{"compound": "Ga3Mn2Ti(100) surface", "space_group": "Cmmm", "system": "film thickness 5.7 Å", "method": "PBEsol", "remark": "doubtful", "total magnetic moment per atom [μB per atom]": 0.80}
{"compound": "Sr2Ta2O7", "space_group": "Cmcm", "system": "Y substituting for Sr (12-fold site), 1 in 8", "method": "HSE06", "ΔE_sub [eV]": 0.88}
{"compound": "AuIn", "space_group": "P63/mmc", "system": "(10-10) surface, 11.2 Å film", "method": "r²SCAN+SOC", "remark": "doubtful: it includes the strain energy of another functional's geometry", "surface energy σ [J m⁻²]": 0.68}
{"compound": "Be2Si2P3As", "space_group": "C2", "system": "Ge at the Si position, sublattice concentration 1/16", "method": "vdW-DF-cx", "theoretical max. energy gap near E_F [eV]": 0.942, "theoretical HOMO-LUMO gap [eV]": 0.942}
{"compound": "ZnIn2SnSb4", "space_group": "I-42m", "system": "(100) surface, 6.4 Å film", "method": "r2SCAN", "surface energy σ [J m⁻²]": 0.64}
{"compound": "Zn5YMg7", "space_group": "Cm", "system": "neutral Zn antisite on the Mg site (next to 7 Mg, 1 Y and 6 Zn), 26-atom simulation cell, with respect to the elemental phases", "method": "rev-vdW-DF2", "remark": "doubtful: it includes the strain energy of another functional's geometry", "ΔE_f [eV]": 0.08}
{"compound": "Zn10Cu2Zr", "space_group": "P-1", "system": "Mg at the Zn position (10-fold site), sublattice concentration 1/20", "method": "PBEsol", "average DOS within approximately ±0.4 eV of the Fermi level [states/eV per atom]": 0.297}
{"compound": "AlIn3Sc3N7", "space_group": "R3m", "system": "neutral Al antisite on the Sc site (site 3 of 3), 42-atom simulation cell, with respect to the elemental phases", "method": "r²SCAN+SOC", "ΔE_f [eV]": 2.11}
{"compound": "Ag2SiSe3(010) surface", "space_group": "P2_1/c", "system": "film thickness 3.4 Å", "method": "r²SCAN+rVV10", "theoretical E_g (direct) [eV]": 2.120}
{"compound": "In3S4", "space_group": "I4_1/amd", "system": "Ge at the In position (6-fold site), sublattice concentration 1/12", "method": "HSE06", "remark": "doubtful: this method may have relaxed the cell to another structure than the given one", "ΔE_sub [eV]": 0.38}
{"compound": "monazite-type strontium selenate", "method": "mBEEF", "remark": "doubtful: it includes the strain energy of another functional's geometry", "ΔE_f [eV atom⁻¹]": -1.96, "experiment": "formation enthalpy = -1143 kJ/mol (298 K)"}
{"compound": "Ti2TaNbC3", "space_group": "R3m", "system": "(11-20) surface, 7.7 Å film", "method": "r²SCAN+SOC", "average DOS within approximately ±0.2 eV of the Fermi level [states/eV per atom]": 0.483}
{"compound": "GaIn3As3Sb", "space_group": "Pmm2", "method": "BEEF-vdW", "theoretical HOMO-LUMO gap [eV]": 0.000}
{"compound": "Ba4PBiO(100) surface", "space_group": "I4mm", "system": "film thickness 10.2 Å", "method": "LDA", "E_vac − E_VBM [eV]": 1.52}
{"compound": "AlCu2Hf", "space_group": "P6_3/mmc", "system": "neutral Cu-site vacancy, 32 atoms/cell", "method": "PBEsol", "average DOS within approximately ±0.4 eV of the Fermi level [states/eV per atom]": 0.407}
{"compound": "Ni3Mg(0001) surface", "space_group": "P6_3/mmc", "system": "film thickness 8.2 Å", "method": "HSE06", "total magnetic moment per atom [μB per atom]": 0.53}
{"compound": "Pt2IrB2(001) surface", "space_group": "C2/m", "system": "film thickness 10.8 Å", "method": "SCAN+rVV10", "remark": "doubtful: it includes the strain energy of another functional's geometry", "surface energy σ [J m⁻²]": 1.93}
{"compound": "RhLaAsF(101) surface", "space_group": "P4/nmm", "system": "film thickness 10.9 Å", "method": "HSE06", "remark": "doubtful: the average over energy may be far from the value at the Fermi level itself, and can even change the other way", "average DOS within approximately ±0.2 eV of the Fermi level [states/eV per atom]": 0.195}
{"compound": "InCaSrN(001) surface", "space_group": "Cmcm", "system": "film thickness 4.9 Å", "method": "LDA", "remark": "doubtful", "average DOS within approximately ±0.2 eV of the Fermi level [states/eV per atom]": 0.400}
{"compound": "In3CuIr2Mg3", "space_group": "P-62m", "system": "Cd at the Mg position, sublattice concentration 1/9", "method": "r²SCAN+SOC", "ΔE_sub [eV]": 0.74}
{"compound": "Bi6CaSr", "space_group": "P4/mmm", "method": "MS1", "average DOS within approximately ±0.4 eV of the Fermi level [states/eV per atom]": 0.512}
{"compound": "Sb2AsS2", "space_group": "C2/m", "method": "HISS+SOC", "theoretical max. energy gap near E_F [eV]": 0.783, "theoretical HOMO-LUMO gap [eV]": 0.783}
{"compound": "Cd2HgS3", "space_group": "Cm", "system": "Zn substituting for Cd (site 4 of 4), 1 in 12", "method": "r2SCAN", "lattice parameter a [Å]": 15.32, "lattice parameter b [Å]": 4.154, "c-axis length [Å]": 9.875, "average nearest-neighbor distance at the 4-coordinate dopant site [Å]": 2.363, "relative variation of the volume per atom [%]": -1.434}
{"compound": "InCu3Au(001) surface", "space_group": "Imma", "system": "film thickness 19.1 Å", "method": "r2SCAN", "average nearest-neighbor distance [Å]": 2.548, "z_max − z_min of the slab's atomic positions [Å]": 17.48, "shortest nearest-neighbor distance [Å]": 2.430}
{"compound": "Ba3Nb2TiO9", "space_group": "P-3m1", "system": "neutral Ti-on-Nb antisite, 30-atom cell", "method": "r2SCAN", "mean outward NN displacement Δr around the defect [Å]": -0.007, "greatest distance moved by any host atom [Å]": 0.060}
{"compound": "Ga4Co3(0001) surface", "space_group": "R-3m", "system": "film thickness 12.8 Å", "method": "HSE06", "theoretical bandgap [eV]": 0.00}
{"compound": "ZnAg2Sc(110) surface", "space_group": "P4mm", "system": "film thickness 7.0 Å", "method": "r2SCAN", "surface energy σ [J m⁻²]": 1.07}
{"compound": "Ag5Au(110) surface", "space_group": "P4/mmm", "system": "film thickness 4.1 Å", "method": "HSE06", "average DOS within approximately ±0.2 eV of the Fermi level [states/eV per atom]": 0.207}
{"compound": "BaTiO3", "space_group": "C2/c", "system": "(001) surface, 5.9 Å film", "method": "r²SCAN+D3(BJ)-ATM", "surface energy σ [J m⁻²]": 0.68}
{"compound": "YCuO3", "space_group": "Pbcm", "system": "S substituting for O (next to 2 Cu), 1 in 24", "method": "LDA", "remark": "doubtful: it includes the strain energy of another functional's geometry", "ΔE_sub [eV]": 2.30}
{"compound": "Bi2AgSe3Cl(010) surface", "space_group": "P2_1/m", "system": "film thickness 4.1 Å", "method": "LDA", "remark": "doubtful: it includes the strain energy of another functional's geometry", "surface energy σ [J m⁻²]": 0.38}
{"compound": "Hg2NaKBr6(11-20) surface", "space_group": "R-3", "system": "film thickness 3.6 Å", "method": "PBEsol", "theoretical bandgap [eV]": 2.87}